Compound & Symmetry & System & Theory & Result \\
\hline
Cs$_2$RbMg$_3$H$_9$ & No. 166 & -1% uniaxial strain parallel to [11$\bar{2}$0] & SevenNet-0 (machine-learned potential) & E$_{strained}$ − E$_{unstrained}$ 0.151 meV atom⁻¹; stress along the uniaxial loading direction (positive for tension) -0.296 GPa \\
In4Se3S & R3m & +1% uniaxial strain along [11-20], other dimensions held & r²SCAN+D3(BJ)-ATM & E$_{strained}$ − E$_{unstrained}$ 0.646 meV atom⁻¹; stress along the uniaxial loading direction (positive for tension) 0.708 GPa \\
wurtzite gallium mononitride & No. 186 & +2.4% uniaxial strain parallel to [11$\bar{2}$0] & GGA-PBEsol & E$_{strained}$ − E$_{unstrained}$ 5.563 meV atom⁻¹; stress along the uniaxial loading direction (positive for tension) 6.554 GPa \\
YAlN$_2$ & No. 156 & (10$\bar{1}$0) in-plane biaxial strain of -1% & r²SCAN & E$_{strained}$ − E$_{unstrained}$ 2.101 meV atom⁻¹; direction-averaged in-plane stress σ$_{ip}$ (positive for tension) -2.230 GPa \\
two-layer pseudowollastonite (monocalcium silicate) & No. 15 & (001) in-plane biaxial strain of +2% & rigid-ion Morse (force field) & E$_{strained}$ − E$_{unstrained}$ 2.382 meV atom⁻¹; direction-averaged in-plane stress σ$_{ip}$ (positive for tension) 1.337 GPa \\
CdZn4S3Te2 & R3m & +0.75% biaxial strain in the (11-20) plane & GGA-PBEsol & E$_{strained}$ − E$_{unstrained}$ 0.887 meV atom⁻¹; direction-averaged in-plane stress σ$_{ip}$ (positive for tension) 0.800 GPa \\
In2Bi2Se5 & P-3m1 & -3% biaxial strain in the (0001) plane & BEEF-vdW & E$_{strained}$ − E$_{unstrained}$ 10.85 meV atom⁻¹; direction-averaged in-plane stress σ$_{ip}$ (positive for tension) -2.105 GPa \\
β-cobalt monoaluminide & - & (111) in-plane biaxial strain of +2% & MACE-MPA-0 (machine-learned potential) & E$_{strained}$ − E$_{unstrained}$ 11.52 meV atom⁻¹; direction-averaged in-plane stress σ$_{ip}$ (positive for tension) 7.647 GPa \\
MgZn3Se3Te & Amm2 & -3% biaxial strain in the (001) plane & GGA-PBEsol & E$_{strained}$ − E$_{unstrained}$ 9.527 meV atom⁻¹; direction-averaged in-plane stress σ$_{ip}$ (positive for tension) -2.116 GPa \\
pyroxene-type BiGaO$_3$ & - & (010) in-plane biaxial strain of -0.75% & GGA-PBEsol & E$_{strained}$ − E$_{unstrained}$ 0.587 meV atom⁻¹; direction-averaged in-plane stress σ$_{ip}$ (positive for tension) -0.921 GPa \\
Pb$_2$MgSSe$_2$ & No. 44 & +1.5% [100] uniaxial strain, lateral dimensions fixed & r²SCAN & E$_{strained}$ − E$_{unstrained}$ 1.756 meV atom⁻¹; stress along the uniaxial loading direction (positive for tension) 1.444 GPa \\
Ga$_4$As$_2$BiP & No. 82 & (110) in-plane biaxial strain of -0.8% & AM05 & E$_{strained}$ − E$_{unstrained}$ 1.262 meV atom⁻¹; direction-averaged in-plane stress σ$_{ip}$ (positive for tension) -1.043 GPa \\
VRh & Cmmm & +1.5% biaxial strain in the (100) plane & SevenNet-0 (machine-learned potential) & E$_{strained}$ − E$_{unstrained}$ 3.423 meV atom⁻¹; direction-averaged in-plane stress σ$_{ip}$ (positive for tension) 2.685 GPa \\
CuAu-ordered GaAlN$_2$ & - & [100]–[001] shear strain: +3.38% & PET-OMAD-S (machine-learned potential) & E$_{strained}$ − E$_{unstrained}$ 5.780 meV atom⁻¹; shearing stress (τ) 5.004 GPa \\
BiSeO & No. 139 & +1% uniaxial strain parallel to [001] & SCAN+rVV10 & E$_{strained}$ − E$_{unstrained}$ 0.535 meV atom⁻¹; stress along the uniaxial loading direction (positive for tension) 0.978 GPa \\
trigonal elemental selenium & - & (10$\bar{1}$0) in-plane biaxial strain of -2% & PET-OMat-S+D3(BJ) (machine-learned potential) & E$_{strained}$ − E$_{unstrained}$ 2.581 meV atom⁻¹; direction-averaged in-plane stress σ$_{ip}$ (positive for tension) -0.850 GPa \\
AgCuAl2O4 & P-6m2 & -1% biaxial strain in the (0001) plane & r²SCAN & E$_{strained}$ − E$_{unstrained}$ 2.810 meV atom⁻¹; direction-averaged in-plane stress σ$_{ip}$ (positive for tension) -4.053 GPa \\
Hg$_2$ZnSeTe$_2$ & No. 44 & -1.2% uniaxial strain parallel to [100] & r²SCAN & E$_{strained}$ − E$_{unstrained}$ 0.666 meV atom⁻¹; stress along the uniaxial loading direction (positive for tension) -0.576 GPa \\
Be$_2$Zn$_3$Se$_4$Te & No. 160 & -3% biaxial strain parallel to (11$\bar{2}$0), zero out-of-plane strain & r²SCAN & E$_{strained}$ − E$_{unstrained}$ 20.87 meV atom⁻¹; direction-averaged in-plane stress σ$_{ip}$ (positive for tension) -5.485 GPa \\
ceria (CeO2) & Fm-3m & +4.5% shear strain between [001] and [110] & PBEsol+D4 & E$_{strained}$ − E$_{unstrained}$ 5.127 meV atom⁻¹; shearing stress (τ) 2.813 GPa \\
barium hexafluorostannate & No. 166 & +1% uniaxial strain parallel to [11$\bar{2}$0] & r²SCAN & E$_{strained}$ − E$_{unstrained}$ 0.341 meV atom⁻¹; stress along the uniaxial loading direction (positive for tension) 0.691 GPa \\
rock-salt cadmium monosulfide & No. 225 & (111) in-plane biaxial strain of +2% & GGA-PBEsol & E$_{strained}$ − E$_{unstrained}$ 6.256 meV atom⁻¹; direction-averaged in-plane stress σ$_{ip}$ (positive for tension) 2.516 GPa \\
α-cristobalite silicon(IV) oxide & No. 92 & +1% biaxial strain parallel to (001), zero out-of-plane strain & MACE-MPA-0 (machine-learned potential) & E$_{strained}$ − E$_{unstrained}$ 0.606 meV atom⁻¹; direction-averaged in-plane stress σ$_{ip}$ (positive for tension) 0.640 GPa \\
Ca$_4$AsSeSCl & No. 119 & -1% uniaxial strain parallel to [100] & PET-MAD-S 1.6 (machine-learned potential) & E$_{strained}$ − E$_{unstrained}$ 0.830 meV atom⁻¹; stress along the uniaxial loading direction (positive for tension) -1.097 GPa \\
InAl$_3$N$_4$ & No. 156 & (0001) in-plane biaxial strain of +0.8% & PET-MAD-S 1.6+D3(BJ) (machine-learned potential) & E$_{strained}$ − E$_{unstrained}$ 1.766 meV atom⁻¹; direction-averaged in-plane stress σ$_{ip}$ (positive for tension) 3.021 GPa \\
MgHgZn2Se4 & P-4m2 & -3% biaxial strain in the (001) plane & r²SCAN & E$_{strained}$ − E$_{unstrained}$ 9.006 meV atom⁻¹; direction-averaged in-plane stress σ$_{ip}$ (positive for tension) -1.968 GPa \\
HfZrRu2Sb2 & P-4m2 & +2.4% uniaxial strain along [110], other dimensions held & MACE-MPA-0 (machine-learned potential) & E$_{strained}$ − E$_{unstrained}$ 8.648 meV atom⁻¹; stress along the uniaxial loading direction (positive for tension) 5.362 GPa \\
AgHg$_2$GaS$_4$ & No. 121 & (001) in-plane biaxial strain of +2% & PET-OMat-S (machine-learned potential) & E$_{strained}$ − E$_{unstrained}$ 2.865 meV atom⁻¹; direction-averaged in-plane stress σ$_{ip}$ (positive for tension) 0.914 GPa \\
NaGaAs & No. 12 & (001) in-plane biaxial strain of -2% & PET-OMat-S (machine-learned potential) & E$_{strained}$ − E$_{unstrained}$ 3.725 meV atom⁻¹; direction-averaged in-plane stress σ$_{ip}$ (positive for tension) -1.256 GPa \\
La$_2$Zn$_2$AsSbO$_2$ & No. 99 & +2.4% biaxial strain parallel to (001), zero out-of-plane strain & GAM & E$_{strained}$ − E$_{unstrained}$ 8.889 meV atom⁻¹; direction-averaged in-plane stress σ$_{ip}$ (positive for tension) 3.158 GPa \\
beta-Sn & I41/amd & +2.4% biaxial strain in the (100) plane & PET-OMat-S (machine-learned potential) & E$_{strained}$ − E$_{unstrained}$ 4.429 meV atom⁻¹; direction-averaged in-plane stress σ$_{ip}$ (positive for tension) 1.062 GPa \\
germanium disulphide & No. 122 & (001) in-plane biaxial strain of +1.5% & PET-OMat-S (machine-learned potential) & E$_{strained}$ − E$_{unstrained}$ 0.514 meV atom⁻¹; direction-averaged in-plane stress σ$_{ip}$ (positive for tension) 0.213 GPa \\